First-principles data

| crystal | symmetry | system | theory | result |
|---|---|---|---|---|
| Pt overlayer on Cu/Rh(111) (+2% applied strain) | - | - | PBE | d-band center εd -2.32 eV; lowest energy of exchange with the subsurface layer 0.12 eV; ΔE(OH) − ΔE_scaling(OH) 0.45 eV; η(ORR) 0.393 V; HER overpotential η_HER 0.15 V |
| tetragonal YLiF4 | I41/a | (112)-oriented surface, against: GaAs | band alignment (HSE06, as a correction to r2SCAN+rVV10) | conduction-band discontinuity with respect to GaAs (HSE06 hybrid functional, lowest-energy surface) 3.65 eV; HSE06 valence band offset (hole barrier) from GaAs at the most stable surface 5.31 eV; HSE06 limiting barrier height for carriers from GaAs 3.65 eV |